Simulation summary

With DFT (LDA), we obtain for a bilayer of BiTeI (Te-Bi-I from the bottom) on BiTeI (I-Bi-Te from the bottom) in AcB CaB stacking (sites lettered from the bottom, anions in capitals) (remark: not checked against measurements) a VBM relative to the vacuum level above of -5.526 eV and a conduction band minimum relative to the top vacuum level of -4.538 eV.

With r2SCAN+rVV10, we obtain for an O atom (bonded to H and C; accepting an H bond from O, donating an H bond to O) of intact adsorbed hexafluoroacetylacetone (enol) on hydroxylated monoclinic HfO2(-111), with 2.3 terminal OH, 2.3 bridging OH and 2.3 H2O per nm² (coverage 0.76 per nm²) (remark: at best metastable, as a reacted form is lower; a bond of the surface opens) an O-H bond distance of 1.00 angstrom, an O-C bond distance of 1.41 angstrom, a H···A hydrogen-bond length (accepted from O) of 1.64 angstrom, a H···acceptor distance of the hydrogen bond donated to O of 1.64 angstrom and a height h above the top non-H atom of the adsorbate-free slab of 1.1 angstrom.

With r2SCAN+rVV10, we obtain for Hf(NMe2)4 adsorbed on bare GaP(110) (coverage 0.80 per nm², intact) a slab deformation energy of 1.14 eV, an adsorbate deformation energy of 2.78 eV, an interaction energy between the deformed adsorbate and the deformed surface of -6.30 eV and an E$_c$^nl contribution to E$_{ads}$ of -0.93 eV.

Calculations on an O atom (bonded to 1 Ga at 1.97 Å, 2 Zn at 1.98 to 2.06 Å and 1 In at 2.14 Å; 2.6 Å from the defect's centre; 3.5 Å into the amorphous InGaZn4O7 from the interface) at an O vacancy (charge 0; 2.7 Å into the amorphous InGaZn4O7 from the interface) in a stack of amorphous HfO2 on amorphous InGaZn4O7 with r2SCAN ΔSCF on HSE06 geometries (remark: atoms' shifts narrowly missed their lab check; one small model of the interface) yield an O 1s core-level shift relative to the same atom in the defect-free structure of -0.33 eV.

With binary-encounter-Bethe (BEB) theory on G0W0 levels//ωB97X-D3(BJ), we obtain for gaseous Ru(chd)(CO) (name: carbonyl(1,3-cyclohexadiene)ruthenium) (remark: not checked against measurements) a Maxwellian-averaged ionization rate coefficient at an electron temperature of 2 eV of 1.6e-15 m³/s, a Maxwellian-averaged ionization rate coefficient at an electron temperature of 3 eV of 9.2e-15 m³/s, a Maxwellian-averaged ionization rate coefficient at an electron temperature of 5 eV of 4.7e-14 m³/s and a Maxwellian-averaged ionization rate coefficient at an electron temperature of 10 eV of 2.1e-13 m³/s.

Calculations on a Fe$_\text{Zr}$ center in monoclinic zirconia (net spin 5 μB at charge +1 and 4 μB at charge 0) with DFT (r2SCAN) (remark: the spin is unsure) yield a configuration coordinate displacement ΔQ for the +1/0 transition of 2.32 amu^½ Å and a largest atom displacement on changing charge state, +1/0 of 0.18 angstrom.

With r2SCAN on HSE06 geometries, we obtain for the V$_\text{N}$–Y$_\text{Al}$ center in wurtzite aluminum nitride in P6$_3$mc (charge -2, spin 1/2, about Cs symmetry, nucleus: N with 4 Al at 1.84 to 1.97 Å, 3.73 Å from the atom with the most spin, mean of 2 alike) a ¹⁴N quadrupole coupling constant e²qQ/h of -0.24 MHz and an atomic spin population (Voronoi partitioning) of 0.008 electrons.

Calculations on B_i near the SiO$_2$/Si$_3$N$_4$ interface (1.1 Å into the amorphous Si3N4 from interface 2, bonded to 1 N + 2 O at charge +3, bonded to 1 N + 1 O + 1 Si at charge -1) with hybrid DFT (HSE06) (remark: one site in one model; its rebonding leaves an atom further out short of a bond) yield a M$_{tot}$ (spin) for charge state +3 of 0.00 μ_B, a length of the shortest bond formed by the B atom, with O, charge state +3 of 1.378 angstrom and an IAO atomic charge of B for the defect in charge state +3 of 0.60 e.

Calculations on an ordered alloy with P on 1 of 16 W sites in W in Im-3m (neutral W15P cell of symmetry Pm-3m, in tension along [100], other stresses relaxed) with DFT (r2SCAN) yield an energy relative to the unstrained structure at 13.9% tensile strain of 218.8 meV atom⁻¹, an energy relative to the unstrained structure at 15% tensile strain of 243.2 meV atom⁻¹, an energy relative to the unstrained structure at 16.2% tensile strain of 270.9 meV atom⁻¹ and an energy relative to the unstrained structure at 17.5% tensile strain of 297.4 meV atom⁻¹.

Calculations on a Pca2_1 ZrO$_2$ (111) slab in vacuum (6 cation layers) (polar axis c, 1×2 cell, with 2 × (OH⁻ added on the positive face and H⁺ added on the negative face), doped with 2 Y for Zr and 1 O vacancy per 92 Å² cell, dopants in the middle layers) with r2SCAN+rVV10 (remark: not checked against measurements) yield a mean Y ECoN of 7.15, an average Y–ligand distance in the first coordination shell of 2.326 angstrom, an average Bader charge of Y of 2.25 e, a distance between the two closest Y atoms of 3.67 angstrom, a distance from the O vacancy to the nearest Y atom of 3.48 angstrom and a mean bond-vector change far from the dopant atoms of 0.04 angstrom.

With r2SCAN with semicore states, we obtain for an O atom (bonded to 2 In and 2 Zn at 1.87 to 2.17 Å) in amorphous In-Zn oxide (In:Zn = 1:2) (defect-free, quenched sample 4) (remark: such values missed their lab check; a learned potential made the glass) a C_Q (e²qQ/h) of ¹⁷O of 0.97 MHz.

With r2SCAN+rVV10, we obtain for Hf$_{0.5}$Zr$_{0.5}$O$_2$ with the monoclinic P21/c structure and dual cation substitution by Y (9.38%) and V (9.38%) (stress-free, one quasi-random Hf13Zr13Y3V3O64 cell) (remark: not checked against measurements) a calculated band-gap energy (counting any defect levels) of 2.25 eV.

With DFT (r2SCAN), we obtain for Si DB with Si_2O backbonding near the HfO$_2$/Si(001) interface (0.6 Å into the Si from interface 2, the lower (001) face of Si against HfO2, total charge 0, reaction: among the atoms of Si-F + H2O, a step that breaks Si-F, Hf-O, O-Hf, Hf-O and O-H and forms Si-O, O-Hf, O-H, Hf-F and Hf-O) (remark: one path at one site in one model; a more direct path may be much lower; an end point may not be fully relaxed; not checked against measurements) a transition-state energy E$_{TS}$ referenced to the isolated neutral passivated dangling bond and H$_2$O(g) of 0.80 eV.

With DFT (r2SCAN), we obtain for a Ni$_\text{La}$ center in hexagonal lanthanum oxide (net spin 2 μB at charge -1 and 1 μB at charge -2, in a metastable form at charge -1) (remark: it has rearranged away from the named sites; the host also self-traps holes; such energies were too low in their lab check) a classical (Franck-Condon) emission energy for radiative hole capture at charge -2 of 1.46 eV and a Franck-Condon photoionization energy for hole release from charge -1 of 3.58 eV.

With CCSD(T)//ωB97X-D3(BJ), we obtain for the protonolysis reaction RuHCl$_3$(g) + H$_2$(g) → RuH$_2$Cl$_2$(g) + HCl(g) (remark: the same calculation in ωB97M-V missed its lab check on transition metals' reaction enthalpies; a ground state's spin is unsure) an enthalpy change of the reaction at 298 K of -10.1 kJ mol⁻¹.

Calculations on interstitial C in diamond cubic Si in Fd-3m (net spin 1 μB at charge +1 and 0 μB at charge 0) with HISS (remark: such values missed their lab check) yield an energy released on relaxing charge state +1 from the equilibrium geometry of charge state 0 to its own of 0.14 eV, a Huang–Rhys factor in charge state +1, starting from the geometry of charge state 0 of 3.7, an effective harmonic phonon energy of the q = +1 potential energy curve in the +1/0 configuration coordinate diagram of 36 meV, an energy released on relaxing charge state 0 from the equilibrium geometry of charge state +1 to its own of 0.14 eV, a Huang–Rhys factor in charge state 0, starting from the geometry of charge state +1 of 3.7 and an effective harmonic phonon energy of the q = 0 potential energy curve in the +1/0 configuration coordinate diagram of 39 meV.

Calculations on an O atom (bonded to 2 In and 1 Ga at 1.88 to 2.18 Å) in a-InGaZnO (In:Ga:Zn = 2:3:1) (defect-free, quenched sample 3) with r2SCAN with semicore states (remark: such values missed their lab check; a learned potential made the glass) yield a C_Q (e²qQ/h) of ¹⁷O of 3.58 MHz.

Calculations on a H$_\text{i}$ center in tetragonal zinc orthostannate in P4$_1$22 with hybrid DFT (HSE06) (remark: a lower state may be missing) yield a most positive stable charge state of 1 e and a q$_{min}$ (lowest stable charge state) of 0.00 e.

With TASK, we obtain for an undercoordinated In with one dangling bond, two bonds to P and one to O near the interface of HfO$_2$-capped, In-terminated InP(001) (1.0 Å into the InP from interface 2, the lower cation-terminated (001) face of InP against HfO2) (remark: one site in one model; the carrier is trapped on other atoms nearby; a charge may be bound only by the small cell; the same calculation in HSE06 failed its lab check on Si and SiC) an effective electron correlation energy, U_eff, of the defect in charge state 0 of -0.31 eV.

With PBEsol ΔSCF on r2SCAN+rVV10 geometries, we obtain for an O atom (in CH3O; bonded to C, and to Ti of the surface) of the adsorbed product of the step MeOH → OMe* + H* (MeOH dissociates at a bond to H) on pristine (110) facet of rutile-type TiO$_2$ (coverage 0.87 per nm²) (remark: the product may have lower forms) an O 1s BE (vs. E$_{vac}$ of the adsorbate-free surface, one-point calibration to experiment) of 537.10 eV and a binding energy offset of the oxygen 1s photoemission peak from the substrate's own peak of 0.99 eV.

Calculations on Ni_Cu at the (211) twin boundary in θ-CuAl$_2$ (one solute atom per 0.74 nm²) with DFT (PBEsol) (remark: not checked against measurements) yield a solute binding energy at the most stable site relative to a substitutional site in bulk CuAl$_2$, negative if bound of -0.17 eV.

Calculations on the first transition state in the aqueous cleavage of the Ta-O bond of TaO(OH)2-OTaO(OH)2 (a cluster model of Ta2O5) by HF (1 further explicit water, etchant at 1 mol/L, a path on which the metal first binds the new group; at this point: Ta-F forms and H transfer) with ωB97M-V/SMD//B3LYP-D4 yield a Wiberg index of the scissile Ta–O bond to the leaving group of 0.89, an IAO atomic charge at the Ta centre of 1.99 e and an IAO atomic charge on the departing O atom of -0.81 e.

Calculations on Sb solute in trigonal divanadium nitride in P$\bar{3}$1m (rich limits set by the pure elements or spontaneous vacancies, ignoring other compounds) with RPBE on r2SCAN geometries (remark: the same calculation in r2SCAN missed its lab check; this route is in doubt) yield an activation energy for V-vacancy-mediated diffusion at equilibrium under V-rich conditions, referenced to the most stable site of 4.42 eV and an equilibrium E$_a$ for V-vacancy-assisted diffusion from the ground-state site, N-rich of 3.15 eV.

Calculations on a cluster of 6 In atoms on the clean β-Mo$_2$N(001) surface (unreacted with the surface) with RPBE (remark: the same calculation in r2SCAN+rVV10 missed its lab check; a larger cell may hold a lower, longer shape) yield a ΔE(upright or heaped − flat-lying) of 0.33 eV.